DFT results

[r²SCAN] LuMoO₄ (space group P1̄, triclinic): magnetic moment = 0.00 μB/atom
[r²SCAN] FeN (space group F4̄3m, cubic): share of the positive part of the expansion at 300 K that modes with a negative Grüneisen parameter cancel, by r2SCAN = 62 %, mean linear thermal expansion at 300 K in the full quasi-harmonic approximation by r2SCAN = 1.4 10⁻⁶/K, product of Young's modulus and the square of r2SCAN's mean linear expansion at 300 K = 0.297 J/(m³ K²)